First-principles data

| formula | symmetry | method | volume [A^3/atom] |
|---|---|---|---|
| Pt<sub>3</sub>Au | Pm-3m, cubic | DFT-LDA | 15.1 |